compound	method	remark	result
the gas-phase protolysis Ti(CH3O)I3 + CH3OH → Ti(CH3O)2I2 + HI	transition-state theory with Eckart tunneling on PW6B95-D3(BJ)//ωB97X-D3(BJ)	the same calculation in ωB97M-V missed its lab check on rates	log10(k∞/cm³ molecule⁻¹ s⁻¹) at 100 °C -16.7; log10(k∞/cm³ molecule⁻¹ s⁻¹) at 200 °C -16.1; log10(k∞/cm³ molecule⁻¹ s⁻¹) at 300 °C -15.8; log10(k∞/cm³ molecule⁻¹ s⁻¹) at 400 °C -15.5
gas-phase protolysis Ni(CH2CHCH2)Cp + CH3C(O)OH → Ni(CH3C(O)O)Cp + CH3CHCH2	transition-state theory with Eckart tunneling on PBE0-D3(BJ)//ωB97X-D3(BJ)	the same calculation in ωB97M-V missed its lab check on rates; needs a change of spin, so may be far slower; another path, which needs no crossing of spins, may set the rate	log10 of the high-pressure-limit rate constant (cm³ molecule⁻¹ s⁻¹) for the triplet pathway at 100 °C -17.0; log10 of the high-pressure-limit rate constant (cm³ molecule⁻¹ s⁻¹) for the triplet pathway at 200 °C -16.4; log10 of the high-pressure-limit rate constant (cm³ molecule⁻¹ s⁻¹) for the triplet pathway at 300 °C -15.9; log10 of the high-pressure-limit rate constant (cm³ molecule⁻¹ s⁻¹) for the triplet pathway at 400 °C -15.6
the gas-phase protolysis SiCl(CH3)2(N(CH3)2) + HCl → SiCl2(CH3)(N(CH3)2) + CH4	transition-state theory with Eckart tunneling on ωB97M-V//ωB97X-D3(BJ)	this method missed its lab check on rates	log10(k∞/cm³ molecule⁻¹ s⁻¹) at 100 °C -35.4; log10(k∞/cm³ molecule⁻¹ s⁻¹) at 200 °C -30.8; log10(k∞/cm³ molecule⁻¹ s⁻¹) at 300 °C -27.7; log10(k∞/cm³ molecule⁻¹ s⁻¹) at 400 °C -25.5
gas-phase protolysis Ti(CH3)2Cp2 + HCl → Ti(CH3)2CpCl + CpH	transition-state theory with Eckart tunneling on r2SCAN-D4//ωB97X-D3(BJ)	the same calculation in ωB97M-V missed its lab check on rates; a lower saddle may exist	log10(k∞/cm³ molecule⁻¹ s⁻¹) at 100 °C -30.0; log10(k∞/cm³ molecule⁻¹ s⁻¹) at 200 °C -26.4; log10(k∞/cm³ molecule⁻¹ s⁻¹) at 300 °C -24.0; log10(k∞/cm³ molecule⁻¹ s⁻¹) at 400 °C -22.3